DFT results

Formula; Method; Remark; Adatom–surface-atom exchange energy [eV]
single Nb atom adsorbed on Au(111); r2SCAN+rVV10; the adatom is metastable, as it's lower once it enters or rearranges the surface; -2.188
single Co adatom on Sn-substituted Al(111) (Sn in 1/4 of the top layer); r2SCAN+rVV10; "the adatom is metastable, as it's lower once it enters or rearranges the surface; functionals disagree on its spin; the added element's arrangement is assumed"; -1.400
single adsorbed gold atom on (110)-oriented copper strained 1.5% in biaxial tension; r2SCAN+rVV10; -; 0.050
single Ag atom adsorbed on Rh(110); PBEsol; -; 0.634
single In atom adsorbed on Mo(100); PBEsol; probably depends on the cell's size; 0.206
single Os atom adsorbed on Pd(100); PBEsol; the adatom is metastable, as it's lower once it enters or rearranges the surface; -1.431
a single Ni adatom on Zn(0001); r2SCAN+rVV10; the adatom is partly embedded, or the surface buckles under it; -1.718